the fourth transition state in the aqueous cleavage of the Si-O bond of Si(OH)F2-OH by acid hydrolysis with H3O⁺, 3 further explicit waters, etchant at 1 mol/L, associative path; at this point: Si-O breaks
functional: ωB97M-V/SMD//B3LYP-D4
Si-O Wiberg bond order (bond to the leaving group): 0.11
intrinsic atomic orbital charge on the central Si: 2.06 e
intrinsic atomic orbital charge on the leaving O: -0.77 e

gaseous MoI2, name: molybdenum diiodide
functional: ωB97X-D3(BJ)
zero-point energy: 0.033 eV

amorphous In-Ga-Zn oxide (In:Ga:Zn = 5:1:3), O atom (neighbours Zn at 1.84 Å (which has 3 O), Zn at 2.01 Å (5 O), In at 2.18 Å (6 O), In at 2.22 Å (6 O); 3.13 Å from the defect) at an O vacancy (charge +2; the missing O was bonded to 1 Ga and 2 Zn; nearest metals Zn at 2.4 Å, Zn at 2.5 Å, Ga at 2.7 Å, In at 2.9 Å and Ga at 3.4 Å)
functional: r2SCAN with a full core hole
remark: such values missed their lab check; a learned potential made the glass
shift of the onset of the O K-edge absorption (relative to the same atom without the defect): -0.76 eV
shift of the centroid of the O K-edge absorption (relative to the same atom without the defect): 0.09 eV

bare (0001) surface of α-Al2O3, etch step (*F)2(*O)3AlF → the surface without it + AlF3(g) (AlF3 leaving; once the site has reacted with 3 HF), surface unit cell of 1.37 nm²
functional: RPBE//r2SCAN+rVV10
remark: not checked against measurements; it's only for a move to another site; other bonds change too; the saddle may be that of another motion
reverse barrier (from the adsorbed products): 2.42 eV
overall barrier (largest rise from any state to a later one, desorption included): 4.67 eV